DFT results

amorphous InGaZnO4 quenched at 3 K/ps, 12 O atoms (those within 4 Å of the defect) at an O vacancy holding one H (charge +1; as H on metal; the missing O was bonded to 2 Ga and 2 Zn; nearest metals Zn at 1.6 Å, Zn at 2.2 Å, Ga at 2.3 Å, Ga at 2.6 Å and Ga at 3.5 Å)
functional: r2SCAN
remark: not checked against measurements; a learned potential made the glass; without the cell's charged background, about 0.2 eV higher per unit of positive charge
average initial-state O 1s core-level binding energy shift relative to the same atoms in the defect-free structure: -0.03 eV